{"compound": "(101)-oriented alpha-cristobalite SiO2 with 4.9 Q3 Si-OH surface sites per nm²", "system": "band of the antisymmetric Mo-Cl stretch of Cl bonded to Mo (one mode per cell) at the reacting site before the step O-MoCl4* + H2O → O-MoCl3(OH)* + HCl (earlier: MoCl5 binds at O-H and loses Cl as HCl), 1.6 nm² surface cell", "method": "rev-vdW-DF2", "remark": "such values missed their lab check in r2SCAN+rVV10; less sure, as it couples to atoms that were held", "harmonic frequency [1/cm]": 421}